Calculated properties

When a gain peak (mostly the O-H stretch of hydrogen-bonded OH bonded to two Hf) in the infrared difference spectrum (after less before, reacting groups only, field normal to the surface, 20 cm-1 line width) of the step O-H* + O-MoO2Cl* → (O)2MoO2* + HCl (earlier: MoO2Cl2 binds at O-H and loses Cl as HCl) on hydroxylated m-HfO₂(001) surface at a bridging OH coverage of 7.6 nm⁻² (1.1 nm² surface cell) is calculated with r2SCAN+rVV10 (remark: not checked against measurements; the product may have lower forms), the IR intensity increase ΔI per cell, as one line of the same peak height is 4.4 km/mol.
We ran optB86b-vdW on r2SCAN geometries on vacancy-mediated migration of cobalt in tantalum(III) nitride (TaN) (space group P-62m) (replacing tantalum, with a tantalum-site vacancy as its partner) (remark: not checked against measurements; a lower path may be missing; activation energies built on it missed their lab check) and found that its migration barrier Em (∥ [001]) is 3.39 eV and its highest transition-state energy among the impurity hops, referenced to the ground-state impurity–vacancy complex is 0.98 eV.